First-principles data

r²SCAN predicts that the Ba3 La1 O4(010) surface (C2/m) (5.7 Å thin film) has an electronic density of states near the Fermi level (within about 0.2 eV) of 0.261 states/eV per atom. optPBE-vdW gives a neutral cobalt monovacancy in Co2 Rh1 (Fd3̄m) (supercell of 24 atoms) an electronic density of states near the Fermi level (within about 0.4 eV) of 1.186 states/eV per atom, a near-E_F spin polarization of -56.33 %, a total spin magnetic moment of the cell of 34.74 μB and a maximum spin magnetic moment on a single atom of 1.856 μB. r²SCAN gives a (100) film of NbNi8 (about 11 Å thick ({110} on the underlying cubic axes), with Co for the outermost Ni) a work function φ of 4.31 eV. LDA predicts that a lead substitutional on bismuth in Bi1 I6 K2 Rb1 (R3) (1/4 substitution) has a total spin magnetic moment of the cell of 0.993 μB and a maximum spin magnetic moment on a single atom of 0.131 μB. PET-OMat-S (machine-learned potential) predicts that Ag4 Cu3 Ni2 (C2/m) has a bulk modulus B_0 of 119 GPa. HSE06 gives a neutral Sc vacancy in MgScPd4Ga2 (R-3m) (32-atom cell, from the pure elements) (remark: doubtful: it includes the strain energy of another functional's geometry) a formation energy E_f of 2.77 eV. r²SCAN gives Hf3Co2Ga4 (P-6) a lattice parameter along the a axis of 6.554 Å and a lattice constant c of 3.785 Å. r²SCAN gives the Ag1 Ba2(010) surface (Pnma) (4.8 Å thin film) an average nearest-neighbor distance of 3.128 Å, a film thickness (nucleus to nucleus) of 3.575 Å and a min. internuclear distance of 2.748 Å.